## MgGeCSe (R3m)
DFT (LDA) results
lowest optical phonon at the zone centre (negative if imaginary): 107.2 cm⁻¹

## InGa3Se3S (P3m1), at 4 GPa
PET-OMat-S+D3(BJ) (machine-learned potential) results
lowest optical phonon at the zone centre (negative if imaginary): 27.21 cm⁻¹

## TaSi₅Ge₆ (C2)
GFN1-xTB (tight binding) results
lowest optical phonon at the zone centre (negative if imaginary): 50.42 cm⁻¹

## ordered Ti₀.₅Hf₀.₅GeSi (C2)
PET-OMAD-S (machine-learned potential) results
lowest optical phonon at the zone centre (negative if imaginary): 115.6 cm⁻¹

## α-lithium aluminate (R3̄m), -1% uniaxial strain along [0001]
DFT-PBE results
lowest optical phonon at the zone centre (negative if imaginary): 247.6 cm⁻¹
mean electronic relative permittivity: 3.100

## Ga2Al2N3Sb (Pm)
DFT-r2SCAN results
lowest optical phonon at the zone centre (negative if imaginary): 78.73 cm⁻¹

## MnSe (P63/mmc)
SevenNet-0 (machine-learned potential) results
remark: not the ground state
lowest optical phonon at the zone centre (negative if imaginary): 73.11 cm⁻¹

## Cu₃ZnO₄ (I4mm), on the lattice of ZnSn3O4
PBE+D3(BJ) results
lowest optical phonon at the zone centre (negative if imaginary): 84.42 cm⁻¹

## LiRhAl2 (Fm-3m), +2% biaxial strain in the (001) plane
DFT-PBE results
lowest optical phonon at the zone centre (negative if imaginary): 190.0 cm⁻¹

## TiGaInAs₃ (P3m1)
SevenNet-0 (machine-learned potential) results
lowest optical phonon at the zone centre (negative if imaginary): 35.69 cm⁻¹

## HgSnSTe (R3m)
PET-OMAD-S (machine-learned potential) results
lowest optical phonon at the zone centre (negative if imaginary): 10.86 cm⁻¹

## Zr2Se3S (Cm)
SevenNet-l3i5+D3(BJ) (machine-learned potential) results
lowest optical phonon at the zone centre (negative if imaginary): 57.35 cm⁻¹